r2SCAN run on HfSi2 on top of AlGaAs2 (001) finished: interfacial energy = -0.0423 J m-2
r2SCAN run on ZrSi2 on CdTe(001) finished: interfacial energy = 0.0499 J m-2
r2SCAN run on Lu on top of Ga2AsP (110) finished: interfacial energy = -4.02 J m-2
r2SCAN run on GdSi on top of AlAs (001) finished: interfacial energy = 0.0807 J m-2